[HSE06-D3(BJ)//r2SCAN+rVV10] α-cristobalite SiO2(101) with 4.9 NH2 per nm², etch step (*O)SiF3 + HCl(g) → *OH + SiClF3(g) (HCl breaking the last Si-O back bond; once the site has reacted with 2 HF), 1.63 nm² cell (remark: not checked against measurements; a proton is already shared or passed in the adsorbed state; the surface is metastable, as it has a lower form): binding energy of the reactant to the surface (negative if bound) = -0.90 eV